When AsGaIn3P2Sb (Cm) is calculated with HSE06 (remark: doubtful: it includes the strain energy of another functional's geometry), the energy of mixing from GaIn3P3As and GaIn3Sb3As in the Pm structure is 32.90 meV/atom. We ran OFR2 on GaIn3Sb2PAs (Pm) (remark: doubtful: it includes the strain energy of another functional's geometry) and found that its energy of mixing from GaIn3P3As and GaIn3Sb3As in the Pm structure is 24.63 meV/atom.